Crystal	Symmetry	System	Functional	Remark	Result
Hf2CN	I41/amd, #141	O at the N position (O_N), 1 in 8	DFT-r2SCAN	-	electronic DOS in a window of about ±0.4 eV centered on the Fermi energy 0.213 states/eV per atom
1T-NbTe2	P-3m1, #164	-	DFT (LDA)	-	electronic DOS in a window of about ±0.4 eV centered on the Fermi energy 0.625 states/eV per atom
ordered ScIn2Te2.5S1.5	Pm, #6	-	DFT (LDA)	-	electronic DOS in a window of about ±0.4 eV centered on the Fermi energy 0.311 states/eV per atom
Ti4C3Bi	R-3m, #166	-	N12	doubtful: the average over energy may be far from the value at the Fermi level itself, and can even change the other way	electronic DOS in a window of about ±0.4 eV centered on the Fermi energy 0.567 states/eV per atom
Pt3PdNi2Si6	Pmm2	-	DFT-HSE06	-	electronic DOS in a window of about ±0.4 eV centered on the Fermi energy 0.199 states/eV per atom
Rh2LaSi2N	I4/mmm, #139	-	DFT-r2SCAN	-	electronic DOS in a window of about ±0.4 eV centered on the Fermi energy 0.370 states/eV per atom
PdPt4MgSb	P4/mmm, #123	neutral antisite Pd on the Sb sublattice (Pd_Sb), 28-atom cell	MVS	-	electronic DOS in a window of about ±0.4 eV centered on the Fermi energy 0.618 states/eV per atom
Pd3Ti2	C2/m, #12	Cd at the Ti position (Cd_Ti), 1 in 12	HISS	-	electronic DOS in a window of about ±0.4 eV centered on the Fermi energy 0.444 states/eV per atom
IrCaP	P213, #198	-	DFT-r2SCAN	-	electronic DOS in a window of about ±0.4 eV centered on the Fermi energy 0.228 states/eV per atom
Y8As3Te4S	R-3m, #166	Cl at the Te position (Cl_Te) (site 2 of 2), 25% Cl	DFT-r2SCAN	-	electronic DOS in a window of about ±0.4 eV centered on the Fermi energy 0.381 states/eV per atom
PtFeMnTi	F-43m, #216	-	DFT-PBEsol	-	electronic DOS in a window of about ±0.4 eV centered on the Fermi energy 0.624 states/eV per atom; spin polarisation in the vicinity of the Fermi level 26.21 %; largest on-site spin moment 3.305 μ_B
In2ZnY	P4/mmm, #123	neutral antisite Y on the In sublattice (Y_In), 32-atom cell	DFT-HSE06	-	electronic DOS in a window of about ±0.4 eV centered on the Fermi energy 0.351 states/eV per atom